the first transition state in the aqueous cleavage of the Ge-O bond of GeH3-OH by H2O2 (keeping its O-O bond), 3 further explicit waters, etchant at 1 mol/L, associative path; at this point: Ge-O forms and 4 H transfers by B3LYP-D4/C-PCM → Ge-O distance (bond to the leaving group) 1.995 Å, magnitude of the imaginary frequency 287 cm-1, Ge-O distance (forming bond) 2.096 Å, angle between the forming bond and the bond to the leaving group 170 degrees
sixth intermediate in the aqueous cleavage of the Ge-O bond of GeCl3-OGeH3 (a cluster model of GeO2) by H2O2 (keeping its O-O bond), 3 further explicit waters, etchant at 1 mol/L, associative path; at this point: adduct by B3LYP-D4/C-PCM → Ge-O distance (bond to the leaving group) 2.007 Å
third intermediate in the aqueous cleavage of the Ge-O bond of Ge(OH)2F-OSiH3 (a cluster model of SiGe's oxide) by F⁻, 3 further explicit waters, etchant at 1 mol/L, associative path; at this point: adduct by B3LYP-D4/C-PCM → Ge-O distance (bond to the leaving group) 2.160 Å
gaseous Ge(OH)2⁺, doublet, cation of: dihydroxogermanium by ωB97X-D3(BJ) → Ge-O distance (center to ligand) 1.716 Å, O-Ge-O angle 110 degrees
third transition state in the aqueous cleavage of the Ge-O bond of GeCl(OH)2-OGeH3 (a cluster model of GeO2) by F⁻, 3 further explicit waters, etchant at 1 mol/L, associative path; at this point: 2 H transfers by B3LYP-D4/C-PCM → Ge-O distance (bond to the leaving group) 1.891 Å, magnitude of the imaginary frequency 285 cm-1
the third intermediate in the aqueous cleavage of the Ge-O bond of Ge(OH)F2-OGe(OH)3 (a cluster model of GeO2) by H3PO4, 3 further explicit waters, etchant at 1 mol/L, associative path; at this point: adduct by B3LYP-D4/C-PCM → Ge-O distance (bond to the leaving group) 2.038 Å
the first intermediate in the aqueous cleavage of the Ge-O bond of Ge(OH)F2-OGe(OH)3 (a cluster model of GeO2) by water, 3 further explicit waters, in pure water, associative path; at this point: adduct by B3LYP-D4/C-PCM → Ge-O distance (bond to the leaving group) 1.770 Å
third intermediate in the aqueous cleavage of the Ge-O bond of GeCl3-OGeH3 (a cluster model of GeO2) by H2O2 (keeping its O-O bond), 3 further explicit waters, etchant at 1 mol/L, associative path; at this point: adduct by B3LYP-D4/C-PCM → Ge-O distance (bond to the leaving group) 1.977 Å
the first intermediate in the aqueous cleavage of the Ge-O bond of Ge(OH)3-OSi(OH)3 (a cluster model of SiGe's oxide) by HF, 3 further explicit waters, etchant at 1 mol/L, associative path; at this point: adduct by B3LYP-D4/C-PCM → Ge-O distance (bond to the leaving group) 1.802 Å, Ge-F distance (new bond) 1.877 Å, angle between the new bond and the bond to the leaving group 91 degrees
second transition state in the aqueous cleavage of the Ge-O bond of Ge(OH)3-OSiH3 (a cluster model of SiGe's oxide) by Cl⁻, 3 further explicit waters, etchant at 1 mol/L, associative path; at this point: Ge-O breaks by B3LYP-D4/C-PCM → Ge-O distance (bond to the leaving group) 2.631 Å, magnitude of the imaginary frequency 94 cm-1
gaseous Ge(OiPr)4 by PBE0-D3(BJ) → Ge-O distance (centre to ligand) 1.751 Å, intrinsic atomic orbital charge on the central Ge 1.63 e, Bader charge on the central Ge 2.49 e
third transition state in the aqueous cleavage of the Ge-O bond of GeCl(OH)2-OGeH3 (a cluster model of GeO2) by water, 3 further explicit waters, in pure water, associative path; at this point: H transfer by B3LYP-D4/C-PCM → Ge-O distance (bond to the leaving group) 1.870 Å, magnitude of the imaginary frequency 574 cm-1